First-principles data

With r²SCAN, we obtain for tetragonal ClOY a net spin moment of 0.00 Bohr magnetons per atom. Calculations on tetragonal CuGe2Zr (P4/nmm) with r²SCAN yield a net spin moment of 0.00 Bohr magnetons per atom. Calculations on tetragonal AgIn4Zn (I422) with r²SCAN yield a formation energy of -0.01 eV atom⁻¹. Calculations on tetragonal HgSe4SnTl2 (I-42m) with r²SCAN+rVV10 yield a calculated density of 7.73 g/cm3, an energy above the convex hull of competing phases of -13 meV per atom and a cohesive energy (E_coh) of 2.88 eV atom⁻¹. Measurements on HgSe4SnTl2 (I-42m) find a density of 7.7871 g/cm³ (tetragonal, X-ray density). Calculations on cubic BaMoO3 with GGA-PBEsol yield a calculated density of 7.25 g/cm3 and a total density of states (TDOS) at E_F of 0.36 per eV per atom. Experimentally, it has a density of 7.08 g/cm³ (cubic perovskite, theoretical density). With r²SCAN, of the electrons alone, we obtain for trirutile MgO6Sb2 a n of 1.956 and a birefringence of 0.080. As measured, MgO6Sb2 (P42/mnm) has a refractive index of 1.885 (bystromite, at 589 nm). With r²SCAN+rVV10, we obtain for monoclinic S4Tl2Zn (P2_1/m) a net spin moment of 0.00 Bohr magnetons per atom. With AMSET in r²SCAN with spin-orbit coupling, we obtain for rhombohedral InNaSe2 (R-3m) (temperature: 600, carriers: electrons, doping: 19) a S (AMSET, n_e = 10¹⁹ cm⁻³, T = 600 K) of -355 μV K⁻¹. Calculations on cubic OsTe2 (Pa-3) with r²SCAN yield an energy width of the hyperbolic regime of 0.00 eV, a C* value in CIELAB colour space of 1, a CIE 1976 lightness (L*) of 74, an a* value of -1, a yellowness (b*) of 0.00 and a solar absorptivity of a planar surface of 58 %. With r²SCAN+rVV10, we obtain for monoclinic CsHf2LiS5 (C2/m) a wavenumber of the lowest optical phonon at the Γ point of 16 1/cm and a maximum phonon frequency ω_max at Γ (with NAC) of 370 1/cm. With r²SCAN+D4, we obtain for orthorhombic AsHfTe (Immm) a calculated density of 9.47 g/cm3, an energy above the convex hull of competing phases of 10 meV per atom and a total density of states (TDOS) at E_F of 0.11 per eV per atom. With r²SCAN+rVV10, we obtain for tetragonal F4SnSr (P4/nmm) a calculated density of 5.10 g/cm3, an energy above the convex hull of competing phases of 15 meV per atom and a cohesive energy (E_coh) of 4.85 eV atom⁻¹.